When the etch step (*Ge)GeH(OH)2 + H2O(g) → *GeH + GeH(OH)3(g) (H2O breaking the last Ge-Ge back bond) on Ge(111), with one H on each top Ge atom (1.25 nm² cell) is calculated with rev-vdW-DF2//r2SCAN+rVV10 (remark: r2SCAN+rVV10 missed its lab check on barriers), the activation barrier (from the adsorbed state) is 1.54 eV, the transition-state energy (relative to the separated reactants) is 1.12 eV and the reverse barrier (from the adsorbed products) is 0.98 eV.

We ran RPBE//r2SCAN+rVV10 on the reaction B(C2H5)3(g) + NH2* → NH(B(C2H5)2)* + C2H6(g) (exchange with a surface group; the two bonds swap partners) at a surface Al atom on otherwise clean AlN(10-10) surface (H on an adjacent N atom, 1.23 nm² surface cell) (remark: not checked against measurements) and found that its activation barrier (from the adsorbed state) is 1.73 eV, its transition-state energy (relative to the separated reactants) is 1.29 eV and its reverse barrier (from the adsorbed products) is 2.18 eV.

We ran rev-vdW-DF2 on r2SCAN+rVV10 geometries on the reaction Zr-O + NH3 → Zr-NH2 + H-O of one molecule with one Zr-O bond in Zr2Al2O7 glass (for one 2.02 Å Zr–O linkage taken as typical, its attacked Zr having 7 bonds to O and its outgoing O having 1 to Al and 2 to Zr, at 106° and 121° to the linkage) (remark: barely checked against measurements; a learned potential made the glass; other bonds change too; probably about 0.2 eV too low, to judge by coupled cluster on molecules; the search is unsure in glasses with a metal; includes the molecule's move from another atom, where it may react more easily; the attacked bond doesn't fully break) and found that its activation barrier (from the molecule's lowest state beside the bond) is 0.38 eV.

When the reaction Si-O + NH3 → Si-NH2 + H-O of one molecule with one Si-O bond in amorphous La2Si2O7 (mean over 2 typical bonds) is calculated with rev-vdW-DF2 on r2SCAN+rVV10 geometries (remark: barely checked against measurements; a learned potential made the glass; probably about 0.2 eV too low, to judge by coupled cluster on molecules; the search is unsure in glasses with a metal; at some sites the attacked bond doesn't fully break; a higher saddle may lie on the way; includes the molecule's move from another atom, where it may react more easily), the activation barrier (from the molecule's lowest state beside the bond) is 1.71 eV.

We ran HSE06-D3(BJ)//r2SCAN+rVV10 with a ωB97M-V cluster correction on the etch step (*O)3Si(OH) + H2O(g) + H2O(g) → (*O)2Si(OH)2 + *OH + H2O(g) (H2O breaking the Si-O back bond, with a second H2O as the proton's relay) on amorphous SiO2 with 1.4 free OH per nm² (at the Si that starts bonded to O at 1.62, O at 1.63, O at 1.65 and O at 1.66 Å, whose 1.66 Å bond breaks, 1.45 nm² cell) (remark: r2SCAN+rVV10 missed its lab check on barriers; one patch of a glass that a learned potential made; one site of one small amorphous model; the barrier may be largely the molecule's release from another site; the surface is metastable, as it has a lower form) and found that its activation barrier (from the adsorbed state) is 0.52 eV, its transition-state energy (relative to the separated reactants) is -0.77 eV, its reverse barrier (from the adsorbed products) is 1.37 eV and its overall barrier (largest rise from any state to a later one, desorption included) is 0.52 eV.

We ran r2SCAN+rVV10 on the reaction H2O(g) → OH* + H* (dissociative adsorption) at two neighbouring top atoms (bare C and bare C) on 4H-SiC(000-1), otherwise H-terminated (0.98 nm² simulation cell) (remark: this method missed its lab check on barriers; a lower path may exist; a spin crossing wasn't calculated) and found that its activation barrier (from the adsorbed state) is 0.79 eV, its transition-state energy (relative to the separated reactants) is 0.47 eV and its reverse barrier is 3.17 eV.

When the reaction MoCl5 → MoCl4* + Cl* (dissociative adsorption) on pristine Ag(111) surface (1.15 nm² simulation cell) is calculated with RPBE//r2SCAN+rVV10 (remark: r2SCAN+rVV10 missed its lab check on barriers), the activation barrier (from the adsorbed state) is 0.31 eV, the transition-state energy (relative to the separated reactants) is -0.07 eV and the reverse barrier is 0.06 eV.

We ran r2SCAN+rVV10 on the reaction I* + H* → HI(g) (recombinative desorption) at two neighbouring top atoms (Si-I and Ge-H) on Si(111) with H termination away from the reaction site (1.15 nm² simulation cell) (remark: this method missed its lab check on barriers; no saddle was found) and found that its activation barrier is 3.05 eV.

When the etch step (*N)2(*NH)SiF + HF(g) → (*N)2SiF2···*NH2 (HF adding across the Si-N back bond (to *NH); biaxially strained by +2%) on β-phase Si3N4 (0001) surface functionalized with NH2 at 6.0 groups/nm² and NH at 6.0 groups/nm² (lateral cell size: 1.56 nm²) is calculated with HSE06-D3(BJ)//r2SCAN+rVV10 with a ωB97M-V cluster correction (remark: r2SCAN+rVV10 missed its lab check on barriers; a higher saddle may lie on the way), the activation barrier (from the adsorbed state) is 1.38 eV.

When the etch step (*Si)2(*SiI)SiI + Cl2(g) → (*Si)2SiICl + *SiICl (Cl2 breaking the Si-Si dimer bond) on Si(100)-(2×1), with one I on each dimer atom (1.18 nm² cell) is calculated with r2SCAN+rVV10 (remark: this method missed its lab check on barriers; a lower path may exist; includes the strain of a crowded layer; the saddle may be that of another motion), the activation barrier (from the adsorbed state) is 1.65 eV, the transition-state energy (relative to the separated reactants) is 1.42 eV, the reverse barrier (from an intermediate) is 1.17 eV and the overall barrier (largest rise from any state to a later one) is 1.65 eV.

We ran HSE06-D3(BJ)//r2SCAN+rVV10 on the ligand transfer Cl* + Zn(C2H5)2 → C2H5* + ZnCl(C2H5), which hands C2H5 to a top Ga atom (originally bonded to 3 N and 2 Cl) on GaN(0001), with three Cl for every four top Ga atoms (1.05 nm² cell) (remark: r2SCAN+rVV10 missed its lab check on barriers; the polar slab has an unscreened field) and found that its activation barrier (from the start of the path) is 0.85 eV, its transition-state energy (relative to the separated reactants) is 0.31 eV, its reverse barrier (from the adsorbed products) is 1.21 eV and its overall barrier (largest rise from any state to a later one, desorption included) is 0.85 eV.

We ran HSE06-D3(BJ)//r2SCAN+rVV10 on the ligand transfer O* + TiF4 → O-TiF3* + F*, which hands F to a top Mg atom (originally bonded to 5 O) on clean MgO(100) (in-plane supercell area: 1.41 nm2) (remark: not checked against measurements; a higher saddle may lie on the way; the saddle may be that of another motion) and found that its activation barrier (from the adsorbed state) is 2.34 eV, its transition-state energy (relative to the separated reactants) is -0.23 eV and its reverse barrier is 0.00 eV.